DFT results

Calculations on MgZrRuAu (space group No. 99) with TM yield a DOS within ~0.2 eV of EF of 0.546 states/eV per atom and an average band velocity magnitude at EF of 4.144 10⁵ m/s.
Calculations on H3SBr (space group No. 160) (under uniaxial strain of +1.5% in the [1-100] direction) with PBEsol+D4 (remark: without LO-TO splitting) yield a top zone-centre optical mode of 2048 cm^-1.
Calculations on KCuAgBiCl6 (space group No. 146) with MS2 (remark: doubtful: it includes the strain energy of another functional's geometry) yield an energy of mixing ΔE_mix (reference states: KCu2BiCl6 and KAg2BiCl6, both in space group R-3) of 0.698 meV per atom.
With PET-OMAD-S+D3(BJ) (machine-learned potential), we obtain for CsKSe (space group No. 129) (remark: without LO-TO splitting) a top zone-centre optical mode of 161 cm^-1.